Calculated properties

Crystal; Space group; Method; Result
Cu2ZnIn2S5; Cm; DFT (r2SCAN); elastic stiffness constant C46 -5.8 GPa
EuH₄Mg; Cmc2₁; r2SCAN and HSE06; "elastic stiffness constant C11 103 GPa; elastic stiffness constant C12 16.8 GPa; elastic stiffness constant C13 44.0 GPa; elastic stiffness constant C22 68.5 GPa; elastic stiffness constant C23 22.9 GPa; elastic stiffness constant C33 59.4 GPa"
CuSi2P3; Cc; DFT (r2SCAN); "elastic stiffness constant C44 56.6 GPa; elastic stiffness constant C55 56.9 GPa; elastic stiffness constant C66 73.5 GPa; elastic stiffness constant C15 16.1 GPa; elastic stiffness constant C25 -17.7 GPa; elastic stiffness constant C35 -0.8 GPa"
Mn₃O₈Sn; P6₃mc; r2SCAN+U and HSE06; "elastic stiffness constant C11 288 GPa; elastic stiffness constant C12 93.0 GPa; elastic stiffness constant C13 88.7 GPa; elastic stiffness constant C33 203 GPa; elastic stiffness constant C44 61.0 GPa"